Computed values

Calculations on Al2 As1 Ga2 N3 [P3m1] with LAK yield a density of states N(E) averaged over approximately E_F ± 0.2 eV of 0.100 states/eV per atom.
With HSE, we obtain for Ag2 Cl6 Sn1 Sr1 [R3] a single-crystal elastic constant C13 of 17.25 GPa, a single-crystal elastic constant C33 of 25.43 GPa, a single-crystal elastic constant C44 of 6.75 GPa, a ν_VRH of 0.372, a longitudinal sound velocity v_l (polycrystalline) of 2.850 km s⁻¹ and a transverse acoustic velocity v_T in polycrystalline form of 1.286 km s⁻¹.
Calculations on PbMgSe2 [R3m] with B1WC yield a calculated bandgap energy of 2.15 eV.
Calculations on Cu3 P1 Se4 [P-43m] (+0.5% biaxial strain in the (001) plane) with LDA yield a density of states N(E) averaged over approximately E_F ± 0.2 eV of 0.376 states/eV per atom.
With GGA-PBEsol, we obtain for YGaH6 [R-3m] (+1% biaxial strain in the (0001) plane) a density of states N(E) averaged over approximately E_F ± 0.2 eV of 0.110 states/eV per atom, an energy difference ΔE with respect to the unstrained lattice of 0.843 meV per atom and a mean in-plane stress (negative in compression) of 1.691 GPa.
Calculations on scheelite-type LuVO4 [I41/a] with HSE yield a calculated direct gap E_g,dir of 4.135 eV. As measured, LuVO4 (I41/amd) has a band gap of 3.8 eV (single crystal).
Calculations on S2 Se3 Te1 Ti3 [P1] with rev-vdW-DF2 yield a density of states N(E) averaged over approximately E_F ± 0.2 eV of 0.333 states/eV per atom.
With GGA-PBEsol, we obtain for Cd2HgMgSe4 [Pmm2] a modulus of rigidity (Hill average) of 14.96 GPa, an E_Hill of 40.83 GPa, a ν_VRH of 0.365, a longitudinal sound velocity v_l (polycrystalline) of 3.506 km s⁻¹ and a transverse acoustic velocity v_T in polycrystalline form of 1.617 km s⁻¹.
Calculations on MgSiO3 post-perovskite [Cmcm] (+2.25% shear strain between [010] and [100]) with r2SCAN+D3(BJ)-ATM yield a calculated direct gap E_g,dir of 6.114 eV. In experiments on unstrained MgSiO3 (enstatite, Pbca), the band gap is 8.8 eV (300 K, normal-incidence specular reflectance).
Calculations on As2 Bi1 Cs1 Zn4 [P4/mmm] (at 1.5 GPa) with optB88-vdW yield a density of states N(E) averaged over approximately E_F ± 0.2 eV of 0.147 states/eV per atom.
With TM, we obtain for B3 C1 Ti2 Zr4 [C2] (on the lattice of Hf2Zr4B3C) a density of states N(E) averaged over approximately E_F ± 0.2 eV of 0.593 states/eV per atom.
With GGA-PBEsol, we obtain for Cu1 In1 Y2 [Fm-3m] a single-crystal elastic constant C44 of 38.14 GPa, a ν_VRH of 0.313, a longitudinal sound velocity v_l (polycrystalline) of 4.145 km s⁻¹, a transverse acoustic velocity v_T in polycrystalline form of 2.162 km s⁻¹ and a Debye temperature derived from elastic moduli of 252.2 K.